DFT results

SrHfSnS5 (space group C2/m); DFT (r2SCAN); total magnetic moment per atom: 0.00 μ_B/atom
calcium iridium silicide (CaIr₅Si₃) (space group P6₃/m, hexagonal); DFT (r2SCAN); total magnetic moment per atom: 0.00 μ_B/atom
NiBSb2 (space group P-4m2); r2SCAN+rVV10; total magnetic moment per atom: 0.00 μ_B/atom
Li₄MgTiGa₂ intermetallic (space group P4̄m2, tetragonal); DFT (PBEsol); total magnetic moment per atom: 0.00 μ_B/atom
iron manganese silicide (Fe₂MnSi) (space group Fm3̄m, cubic); DFT (r2SCAN); total magnetic moment per atom: 0.00 μ_B/atom; vs expt.: saturation moment per atom 0.44 μB (L21, spontaneous magnetisation at 4.2 or 5 K)
molybdenum sulfide (MoS₃) (space group P1̄, triclinic); r2SCAN+rVV10 (remark: the magnetic order is undecided); total magnetic moment per atom: 0.00 μ_B/atom
indium boride (In₂B₃) (space group P3̄m1, trigonal); DFT (r2SCAN); total magnetic moment per atom: 0.00 μ_B/atom
ZnRh₂SiS₆ (space group Imm2, orthorhombic); r2SCAN+rVV10; total magnetic moment per atom: 0.00 μ_B/atom
Rb₂Au₂Sn intermetallic (space group Fdd2, orthorhombic); DFT (r2SCAN); total magnetic moment per atom: 0.00 μ_B/atom
bismuth scandium iridium oxide (BiScIrO₆) (space group R3, rhombohedral); hybrid DFT (HSE06); total magnetic moment per atom: 0.00 μ_B/atom
Mo₃NH₂ (space group P6̄m2, hexagonal); DFT (r2SCAN); total magnetic moment per atom: 0.00 μ_B/atom
Zr(CO₃)₂ (space group P31c, trigonal); r2SCAN+rVV10; total magnetic moment per atom: 0.00 μ_B/atom
rhodium selenide (Rh₂Se₃) (space group Pbcn, orthorhombic); r2SCAN+rVV10; total magnetic moment per atom: 0.00 μ_B/atom
gallium hafnium fluoride (GaHfF₇) (space group P2₁, monoclinic); r2SCAN+rVV10; total magnetic moment per atom: 0.00 μ_B/atom
Ag₂Hg₂GeO₅ (space group P2/c, monoclinic); r2SCAN+rVV10; total magnetic moment per atom: 0.00 μ_B/atom
delafossite CuScO₂ (space group R3̄m, rhombohedral); r2SCANh; total magnetic moment per atom: 0.00 μ_B/atom